First-principles data

r2SCAN+rVV10 predicts that a wurtzite-type AlN(0001) layer contacted on both sides by grounded RhAl(110) electrodes (8 cation planes thick, CsCl-type RhAl strained to fit the film, abrupt single-domain model, polarized from bottom to top, with one N moved from the film's outermost layer into the electrode at the bottom interface, one per 83 Å², neutral cell) (remark: not checked against measurements; the electrode is strained by up to 6.4%; an electrode reconstructed) has a distance from the emptied site to the nearest Rh (after relaxation) of 1.53 Å, a distance from the emptied site to the nearest N (after relaxation) of 2.86 Å, a distance from the emptied site to the nearest Al (after relaxation) of 1.71 Å, a distance from the moved N to the nearest Rh (after relaxation) of 2.24 Å, a distance from the moved N to the nearest N (after relaxation) of 2.88 Å and a distance from the moved N to the nearest Al (after relaxation) of 1.89 Å.